a shorted capacitor of polar (Pca21) Hf0.5Zr0.5O2 (001) between Ti-ended TiN(111) electrodes, 8 cation planes thick, ordered alloy, rock-salt TiN strained to fit the film, abrupt single-domain model, polarization counted from cubic fluorite, with Zr in place of all the outermost cations at its top interface, polarized away from the top interface | RPBE on r²SCAN+rVV10 geometries (remark: not checked against measurements; the film became distorted at an interface) | electric field in the film perpendicular to the interfaces (positive in the polarisation direction): -3.2 MV/cm